Simulation summary

orthorhombic Ba2Ir3As4 (Fmmm, No. 69) was studied in DFT-r2SCAN, where its unscreened Drude plasma energy equals 1.73 eV, its lowest principal unscreened plasma frequency equals 1.41 eV, its lowest plasmon frequency equals 11.12 eV, its fraction of incident sunlight absorbed by an opaque specimen equals 61 %, its luminous transmittance of a 10 nm thick film equals 27 % and its hyperbolic window width equals 0.02 eV.

Within DFT-r2SCAN, monoclinic Cu7Ge3 (C2/m, No. 12) is found to have an unscreened Drude plasma energy of 7.12 eV, a lowest principal unscreened plasma frequency of 6.61 eV, a lowest plasmon frequency of 17.13 eV, a plasmonic FOM (−Re ε/Im ε) at 633 nm of 0.94, a fraction of incident sunlight absorbed by an opaque specimen of 24 % and a luminous transmittance of a 10 nm thick film of 26 %.

Within DFT-r2SCAN, rhombohedral Sc2MgO (R-3m, No. 166) is found to have an unscreened Drude plasma energy of 3.09 eV, a lowest principal unscreened plasma frequency of 2.66 eV, a plasmonic FOM (−Re ε/Im ε) at 633 nm of 0.00, a fraction of incident sunlight absorbed by an opaque specimen of 43 %, a luminous transmittance of a 10 nm thick film of 30 % and an average imaginary part of the interband relative permittivity (800–2500 nm) of 33.

hexagonal Ir7Sn4B3 (P6_3/m, No. 176) was studied in DFT-r2SCAN, where its unscreened Drude plasma energy equals 2.45 eV, its lowest principal unscreened plasma frequency equals 2.19 eV, its lowest plasmon frequency equals 22.12 eV, its fraction of incident sunlight absorbed by an opaque specimen equals 48 %, its luminous transmittance of a 10 nm thick film equals 29 % and its hyperbolic window width equals 0.00 eV.

tetragonal Ba2Mg (P4/mmm, No. 123) was studied in DFT-r2SCAN, where its unscreened Drude plasma energy equals 2.55 eV, its lowest principal unscreened plasma frequency equals 1.85 eV, its lowest plasmon frequency equals 7.17 eV, its plasmonic FOM (−Re ε/Im ε) at 633 nm equals 0.30, its fraction of incident sunlight absorbed by an opaque specimen equals 43 % and its luminous transmittance of a 10 nm thick film equals 42 %.

orthorhombic Sr2CuN (Cmcm, No. 63) was studied in DFT-r2SCAN, where its unscreened Drude plasma energy equals 1.52 eV, its lowest principal unscreened plasma frequency equals 0.30 eV, its lowest plasmon frequency equals 0.48 eV, its width Δ(ħω) of the transparency band above the plasmon equals 0.20 eV, its fraction of incident sunlight absorbed by an opaque specimen equals 57 % and its luminous transmittance of a 10 nm thick film equals 42 %.

tetragonal V5FeIr4 (P4/mmm, No. 123) was studied in DFT-r2SCAN, where its unscreened Drude plasma energy equals 5.16 eV, its lowest principal unscreened plasma frequency equals 3.11 eV, its lowest plasmon frequency equals 12.61 eV, its fraction of incident sunlight absorbed by an opaque specimen equals 37 %, its luminous transmittance of a 10 nm thick film equals 13 % and its hyperbolic window width equals 0.00 eV.

Within DFT-r2SCAN, monoclinic Ti4Rh3Pd2 (C2/m, No. 12) is found to have an unscreened Drude plasma energy of 2.69 eV, a lowest principal unscreened plasma frequency of 2.24 eV, a lowest plasmon frequency of 11.86 eV, a fraction of incident sunlight absorbed by an opaque specimen of 42 %, a luminous transmittance of a 10 nm thick film of 18 % and a hyperbolic window width of 0.00 eV.

Within DFT-r2SCAN, Tb5Tl3 (I4/mcm) is found to have an unscreened Drude plasma energy of 1.41 eV, a lowest plasmon frequency of 11.70 eV, a plasmonic FOM (−Re ε/Im ε) at 633 nm of 0.23, a fraction of incident sunlight absorbed by an opaque specimen of 48 %, a luminous transmittance of a 10 nm thick film of 44 % and a hyperbolic window width of 0.00 eV.

tetragonal Zn11Sn (I4_1/amd, No. 141) was studied in DFT-r2SCAN, where its unscreened Drude plasma energy equals 5.19 eV, its lowest principal unscreened plasma frequency equals 5.02 eV, its lowest plasmon frequency equals 12.60 eV, its plasmonic FOM (−Re ε/Im ε) at 633 nm equals 1.1, its fraction of incident sunlight absorbed by an opaque specimen equals 18 % and its luminous transmittance of a 10 nm thick film equals 8 %.

cubic Hf2IrPd (Fm-3m, No. 225) was studied in DFT-r2SCAN, where its unscreened Drude plasma energy equals 5.37 eV, its lowest plasmon frequency equals 12.52 eV, its plasmonic FOM (−Re ε/Im ε) at 633 nm equals 0.99, its fraction of incident sunlight absorbed by an opaque specimen equals 38 %, its luminous transmittance of a 10 nm thick film equals 53 % and its average imaginary part of the interband relative permittivity (800–2500 nm) equals 37.

tetragonal Zr2Ni9Ga (P4/mmm, No. 123) was studied in DFT-r2SCAN, where its unscreened Drude plasma energy equals 2.28 eV, its lowest principal unscreened plasma frequency equals 2.06 eV, its lowest plasmon frequency equals 15.38 eV, its plasmonic FOM (−Re ε/Im ε) at 633 nm equals 0.19, its fraction of incident sunlight absorbed by an opaque specimen equals 38 % and its luminous transmittance of a 10 nm thick film equals 15 %.

monoclinic Sc3Zr2NbN6 (C2/m, No. 12) was studied in DFT-r2SCAN, where its unscreened Drude plasma energy equals 5.24 eV, its lowest principal unscreened plasma frequency equals 4.52 eV, its lowest plasmon frequency equals 14.58 eV, its plasmonic FOM (−Re ε/Im ε) at 633 nm equals 2.0, its fraction of incident sunlight absorbed by an opaque specimen equals 35 % and its luminous transmittance of a 10 nm thick film equals 71 %.

Within DFT-r2SCAN, tetragonal La2Pd4AgSi3 (P-4m2, No. 115) is found to have an unscreened Drude plasma energy of 4.32 eV, a lowest principal unscreened plasma frequency of 3.35 eV, a lowest plasmon frequency of 13.19 eV, a plasmonic FOM (−Re ε/Im ε) at 633 nm of 0.13, a fraction of incident sunlight absorbed by an opaque specimen of 42 % and a luminous transmittance of a 10 nm thick film of 36 %.

monoclinic NaVTe2 (C2/m, No. 12) was studied in r2SCAN+rVV10, where its unscreened Drude plasma energy equals 1.52 eV, its lowest principal unscreened plasma frequency equals 0.56 eV, its lowest plasmon frequency equals 16.14 eV, its fraction of incident sunlight absorbed by an opaque specimen equals 69 %, its luminous transmittance of a 10 nm thick film equals 53 % and its hyperbolic window width equals 0.00 eV.

La4SeBr5 (C2/m) was studied in r2SCAN+rVV10, where its unscreened Drude plasma energy equals 1.72 eV, its lowest principal unscreened plasma frequency equals 0.56 eV, its lowest plasmon frequency equals 2.94 eV, its width Δ(ħω) of the transparency band above the plasmon equals 0.00 eV, its plasmonic FOM (−Re ε/Im ε) at 633 nm equals 0.24 and its fraction of incident sunlight absorbed by an opaque specimen equals 58 %.

orthorhombic LaIrSn2 (Immm, No. 71) was studied in DFT-r2SCAN, where its unscreened Drude plasma energy equals 2.76 eV, its lowest principal unscreened plasma frequency equals 1.75 eV, its lowest plasmon frequency equals 13.93 eV, its fraction of incident sunlight absorbed by an opaque specimen equals 51 %, its luminous transmittance of a 10 nm thick film equals 28 % and its hyperbolic window width equals 0.00 eV.

Within DFT-r2SCAN, beta1-V2H is found to have an unscreened Drude plasma energy of 5.66 eV, a lowest principal unscreened plasma frequency of 4.91 eV, a lowest plasmon frequency of 21.50 eV, a fraction of incident sunlight absorbed by an opaque specimen of 40 %, a luminous transmittance of a 10 nm thick film of 17 % and a hyperbolic window width of 0.00 eV.

trigonal Pd2InTe3 (P-3m1, No. 164) was studied in r2SCAN+rVV10, where its unscreened Drude plasma energy equals 3.53 eV, its lowest principal unscreened plasma frequency equals 3.04 eV, its lowest plasmon frequency equals 16.26 eV, its plasmonic FOM (−Re ε/Im ε) at 633 nm equals 0.42, its fraction of incident sunlight absorbed by an opaque specimen equals 35 % and its luminous transmittance of a 10 nm thick film equals 21 %.

Within DFT-r2SCAN, monoclinic La8Y2Mg (C2/m, No. 12) is found to have an unscreened Drude plasma energy of 2.30 eV, a lowest principal unscreened plasma frequency of 2.10 eV, a lowest plasmon frequency of 10.11 eV, a plasmonic FOM (−Re ε/Im ε) at 633 nm of 0.55, a fraction of incident sunlight absorbed by an opaque specimen of 31 % and a luminous transmittance of a 10 nm thick film of 22 %.

Within DFT-r2SCAN, orthorhombic Y2ScRhGa3Si2 (Amm2, No. 38) is found to have an unscreened Drude plasma energy of 2.85 eV, a lowest principal unscreened plasma frequency of 2.70 eV, a lowest plasmon frequency of 15.25 eV, a fraction of incident sunlight absorbed by an opaque specimen of 49 %, a luminous transmittance of a 10 nm thick film of 22 % and a hyperbolic window width of 0.00 eV.

orthorhombic Ti2TaGe6 (C222, No. 21) was studied in DFT-r2SCAN, where its unscreened Drude plasma energy equals 4.29 eV, its lowest principal unscreened plasma frequency equals 4.08 eV, its lowest plasmon frequency equals 18.88 eV, its fraction of incident sunlight absorbed by an opaque specimen equals 43 %, its luminous transmittance of a 10 nm thick film equals 15 % and its hyperbolic window width equals 0.00 eV.

Within DFT-r2SCAN, tetragonal Ca4Au5In (P4/mmm, No. 123) is found to have an unscreened Drude plasma energy of 5.50 eV, a lowest principal unscreened plasma frequency of 4.48 eV, a lowest plasmon frequency of 10.95 eV, a plasmonic FOM (−Re ε/Im ε) at 633 nm of 0.90, a fraction of incident sunlight absorbed by an opaque specimen of 28 % and a luminous transmittance of a 10 nm thick film of 40 %.

VRh3 (Pmmn) was studied in DFT-r2SCAN, where its unscreened Drude plasma energy equals 4.21 eV, its lowest principal unscreened plasma frequency equals 3.75 eV, its lowest plasmon frequency equals 10.03 eV, its plasmonic FOM (−Re ε/Im ε) at 633 nm equals 0.05, its fraction of incident sunlight absorbed by an opaque specimen equals 30 % and its luminous transmittance of a 10 nm thick film equals 6 %.